Relaxed structures from a DFT study of Fe on Sn's site in SnO2 (P42/mnm)

They can include metastable forms and reference structures, such as a clean host or a free molecule. Learned potentials proposed many of the starting structures, and made any amorphous part.

A periodic cell (FeO80Sn39, net moment 4 μB), relaxed in r2SCAN:
120
Lattice="9.5192 -4.7596 -6.4013 -4.7596 -9.5192 6.4013 -9.5192 4.7596 -6.4013" pbc="T T T"
O 0.904 -0.906 -11.295
O 1.437 -3.289 -9.608
O -1.454 -1.439 -9.615
Sn 0.019 -0.02 -9.648
O -3.258 1.424 -9.63
O -3.831 -5.676 -8.001
O -0.925 -3.829 -8.003
O 3.826 -3.829 -8.004
Sn -2.379 -2.372 -8.007
Sn 2.371 -2.378 -8
O -3.836 -0.917 -8.002
O 0.921 -0.924 -8.013
O -5.678 0.941 -8.011
O -3.318 -8.079 -6.402
O -1.449 -6.217 -6.4
O 3.299 -6.214 -6.401
Sn -4.752 -4.751 -6.403
Sn -0.004 -4.757 -6.399
Sn 4.747 -4.751 -6.399
O -3.3 -3.292 -6.401
O 1.445 -3.294 -6.393
O 6.192 -3.286 -6.403
O -1.455 -1.451 -6.401
O -6.219 -1.449 -6.402
Sn -4.763 0.011 -6.402
Sn 0 0 -6.401
O -8.051 1.429 -6.398
O -3.291 1.452 -6.409
O -5.62 -8.656 -4.967
O -0.916 -8.605 -4.805
O 3.831 -8.603 -4.801
Sn -7.124 -7.15 -4.828
Sn -2.393 -7.162 -4.821
Sn 2.379 -7.139 -4.799
Sn 7.153 -7.119 -4.821
O -3.827 -5.674 -4.806
O 0.931 -5.669 -4.793
O 5.672 -5.677 -4.806
O -5.677 -3.83 -4.799
O -0.926 -3.83 -4.796
O 3.821 -3.822 -4.789
Sn -7.139 -2.379 -4.801
Sn -2.378 -2.371 -4.796
Sn 2.36 -2.367 -4.786
O -8.602 -0.931 -4.798
O -3.835 -0.916 -4.801
O 0.908 -0.912 -4.771
O -5.683 0.935 -4.797
Sn -7.155 2.389 -4.807
O -1.476 -10.964 -3.206
Sn 0.001 -9.523 -3.201
Sn 4.77 -9.513 -3.201
O -3.314 -8.072 -3.213
O 1.456 -8.065 -3.2
O 6.223 -8.048 -3.212
O -6.177 -6.256 -3.231
O -1.464 -6.232 -3.211
O 3.301 -6.213 -3.199
Sn -9.519 -4.76 -3.198
Sn -4.744 -4.755 -3.205
Sn -0.016 -4.764 -3.196
Sn 4.759 -4.759 -3.203
O -8.061 -3.305 -3.201
O -3.296 -3.287 -3.189
O 1.417 -3.263 -3.169
O -10.983 -1.471 -3.188
O -6.216 -1.453 -3.201
O -1.446 -1.446 -3.187
Sn -9.53 -0.006 -3.199
Sn -4.761 0.004 -3.2
O -3.285 1.445 -3.194
Sn 2.395 -11.908 -1.593
O 0.922 -10.454 -1.604
O -5.668 -8.607 -1.63
O -0.926 -8.603 -1.599
O 3.842 -8.588 -1.603
Sn -7.12 -7.152 -1.614
Sn -2.382 -7.148 -1.605
Sn 2.378 -7.14 -1.6
O -8.581 -5.697 -1.612
O -3.834 -5.689 -1.604
O 0.917 -5.689 -1.601
O -10.432 -3.842 -1.595
O -5.691 -3.85 -1.607
O -0.933 -3.845 -1.595
Sn -11.913 -2.4 -1.58
Sn -7.139 -2.38 -1.602
Sn -2.367 -2.357 -1.58
Sn 2.363 -2.369 -1.572
O -8.591 -0.916 -1.599
O -3.844 -0.914 -1.596
O 0.86 -0.863 -1.433
O -1.47 -10.971 0.008
O 3.291 -10.948 -0.002
Sn 0.003 -9.53 0.002
O -3.305 -8.068 0.001
O 1.459 -8.07 0.002
O -10.953 -6.233 0.002
O -6.205 -6.225 -0.008
O -1.46 -6.227 0.001
Sn -9.507 -4.768 -0.002
Sn -4.756 -4.761 -0.002
Sn -0.008 -4.767 0.002
O -8.059 -3.305 0
O -3.311 -3.302 0
O -1.442 -1.439 0.001
Fe 0 0 0.001
O 0.918 -10.46 1.61
O -5.681 -8.594 1.613
O -0.924 -8.602 1.602
Sn -7.131 -7.141 1.599
Sn -2.381 -7.147 1.607
O -8.586 -5.69 1.603
O -3.835 -5.69 1.602
O -0.929 -3.843 1.601
O -1.503 -10.943 3.23
Sn -4.779 -9.499 3.248
O -3.306 -8.08 3.214
O -6.197 -6.23 3.208
O -5.664 -8.612 4.894

A periodic cell (FeO80Sn39, charge -1, net moment 5 μB), relaxed in r2SCAN:
120
Lattice="9.5192 -4.7596 -6.4013 -4.7596 -9.5192 6.4013 -9.5192 4.7596 -6.4013" pbc="T T T"
O 0.913 -0.917 -11.229
O 1.448 -3.309 -9.6
O -1.461 -1.452 -9.597
Sn 0 0.001 -9.647
O -3.306 1.461 -9.598
O -3.832 -5.675 -8.003
O -0.932 -3.834 -8.001
O 3.821 -3.835 -8
Sn -2.389 -2.373 -8.006
Sn 2.367 -2.376 -8.004
O -3.849 -0.916 -7.997
O 0.917 -0.92 -8.01
O -5.7 0.937 -8.006
O -3.315 -8.078 -6.401
O -1.452 -6.22 -6.401
O 3.303 -6.214 -6.401
Sn -4.759 -4.761 -6.401
Sn -0.011 -4.761 -6.401
Sn 4.76 -4.751 -6.401
O -3.307 -3.298 -6.401
O 1.444 -3.301 -6.401
O 6.195 -3.285 -6.401
O -1.463 -1.454 -6.401
O -6.224 -1.448 -6.401
Sn -4.777 0.022 -6.401
Sn 0 0 -6.401
O -8.053 1.433 -6.401
O -3.3 1.459 -6.401
O -5.674 -8.601 -4.828
O -0.915 -8.604 -4.797
O 3.835 -8.596 -4.802
Sn -7.108 -7.165 -4.805
Sn -2.401 -7.168 -4.819
Sn 2.379 -7.139 -4.802
Sn 7.16 -7.11 -4.819
O -3.832 -5.675 -4.799
O 0.924 -5.682 -4.802
O 5.673 -5.673 -4.797
O -5.675 -3.824 -4.799
O -0.932 -3.834 -4.801
O 3.821 -3.835 -4.803
Sn -7.14 -2.379 -4.8
Sn -2.389 -2.373 -4.797
Sn 2.367 -2.376 -4.799
O -8.605 -0.935 -4.799
O -3.849 -0.916 -4.805
O 0.917 -0.92 -4.792
O -5.7 0.937 -4.797
Sn -7.172 2.406 -4.805
O -1.454 -10.979 -3.197
Sn 0.008 -9.532 -3.198
Sn 4.769 -9.513 -3.203
O -3.299 -8.066 -3.196
O 1.459 -8.066 -3.201
O 6.218 -8.051 -3.214
O -6.208 -6.209 -3.199
O -1.459 -6.227 -3.214
O 3.299 -6.212 -3.201
Sn -9.511 -4.772 -3.203
Sn -4.75 -4.754 -3.198
Sn -0.01 -4.765 -3.203
Sn 4.75 -4.746 -3.198
O -8.06 -3.306 -3.2
O -3.301 -3.291 -3.187
O 1.448 -3.309 -3.202
O -10.978 -1.468 -3.187
O -6.22 -1.452 -3.2
O -1.461 -1.452 -3.205
Sn -9.53 -0.005 -3.198
Sn -4.769 0.014 -3.203
Sn 0 0 -3.155
O -3.306 1.461 -3.204
Sn 2.411 -11.925 -1.596
O 0.939 -10.455 -1.604
O -5.678 -8.598 -1.609
O -0.911 -8.602 -1.596
O 3.844 -8.584 -1.602
Sn -7.127 -7.142 -1.602
Sn -2.372 -7.146 -1.604
Sn 2.379 -7.139 -1.601
O -8.582 -5.684 -1.598
O -3.829 -5.685 -1.6
O 0.914 -5.694 -1.602
O -10.434 -3.845 -1.604
O -5.685 -3.837 -1.599
O -0.929 -3.844 -1.602
Sn -11.92 -2.409 -1.582
Sn -7.14 -2.379 -1.599
Sn 2.348 -2.353 -1.596
Sn -2.359 -2.35 -1.582
O -8.595 -0.922 -1.599
O -3.846 -0.914 -1.604
O 0.913 -0.917 -1.573
O -1.46 -10.977 0
O 3.292 -10.951 0
Sn 0.017 -9.541 0
O -3.297 -8.065 0
O 1.464 -8.07 0
O -10.955 -6.234 0
O -6.204 -6.217 0
O -1.453 -6.22 0
Sn -9.52 -4.767 0
Sn -4.75 -4.757 0
Sn -0.001 -4.757 0
O -8.063 -3.304 0
O -3.308 -3.298 0
O -1.445 -1.44 0
Fe 0 0.001 0
O 0.939 -10.455 1.605
O -5.678 -8.598 1.609
O -0.911 -8.602 1.596
Sn -7.127 -7.142 1.603
Sn -2.372 -7.146 1.605
O -8.582 -5.684 1.599
O -3.829 -5.685 1.6
O -0.929 -3.844 1.602
O -1.454 -10.979 3.197
O -3.299 -8.066 3.196
O -6.208 -6.209 3.199
O -5.674 -8.601 4.828
